Simulation summary

crystal	symmetry	functional	remark	result	measured
Pd4GaSn	Pmn21	r²SCAN	-	net magnetic moment μ 0.00 μ_B/atom	-
Sn2As2Te5	P-3m1	r2SCAN+rVV10	-	mass density 6.42 g/cm^3; signed distance to the hull of all other phases (positive above) 34 meV per atom; crystal binding energy relative to isolated atoms 2.94 eV atom⁻¹	-
barium azide(001) slab	P21/m	r²SCAN	-	surface energy γ 0.18 J m-2	-
LiNdSb2(103) slab	P4/nmm	r²SCAN	-	surface energy γ 0.77 J m-2	-
6H-silicon carbide	-	optB86b-vdW	-	mass density 3.18 g/cm^3; signed distance to the hull of all other phases (positive above) -265 meV per atom	density = 3210 kg/m³, or 3.21 g/cm³ (6H, 300 K)
Ge2TeS	P21/m	HSE	-	calculated band gap 0.81 eV	-
GaVF6	R-3	r2SCAN+U	the magnetic order is undecided	net magnetic moment μ 0.25 μ_B/atom	-
NpTi2O6	C2/m	r2SCAN+U with the gap of HSE06, with independent particles	-	extinction coefficient κ of the film at a wavelength of 193 nm 0.90; real part of the film's complex refractive index at 193 nm 3.19	-